TASK on r2SCAN geometries predicts that heavily selenium-doped GaP (F-43m, 1.5×10²¹ dopant atoms/cm³ on 6.25% of the phosphorus sites) (periodically doped with neutral impurities, r2SCAN cell parameters from before doping, excluding SOC) (remark: the same calculation in HSE06 missed its lab check; the sampled k-points may miss some valleys) has an optical effective mass m*_opt of the dopant-free host with as many extra electrons and a uniform neutralizing background of 0.395 mₑ and an unscreened free-carrier plasma energy of the undoped crystal with as many electrons and a uniform neutralising background of 2.32 eV.